We ran PBE+U on sodium barium vanadium oxide (NaBa$_4$V$_3$O$_{12}$) (Im-3m) and found that its formation energy is -2.77 eV/atom.

When orthorhombic strontium hafnate (Pnma) is calculated with GGA-PBEsol, the volume is 13.4 Å³/atom.